Calculated properties

crystal; space group; functional; result; measured
Cd2MgS2Te; P3m1; DFT-PBEsol; "G_VRH 15.57 GPa; isotropic Young's modulus in the Voigt–Reuss–Hill (VRH) scheme 42.35 GPa; second-order elastic constant C11 77.45 GPa; second-order elastic constant C12 39.25 GPa; second-order elastic constant C13 34.51 GPa; second-order elastic constant C33 82.53 GPa"; -
trigonal CaNa2O2; P-3m1, trigonal; DFT-PBEsol; "second-order elastic constant C33 79.53 GPa; second-order elastic constant C44 51.47 GPa; Poisson's ratio (Voigt–Reuss–Hill average) 0.238; longitudinal sound velocity v_l (polycrystalline) 6.511 km s⁻¹; transverse wave speed c_T in a polycrystalline solid 3.816 km s⁻¹; Debye temperature from elastic constants 527.0 K"; -
half-Heusler BiLiMg; -; PBE0@PBE; theoretical band gap E_g 1.8 eV; band gap = 0.4 eV (antifluorite type)
tetragonal CuPb5Y; P4/mmm, tetragonal; vdW-DF-C09; electronic density of states near the Fermi level (within about 0.2 eV) 0.461 states/eV per atom; -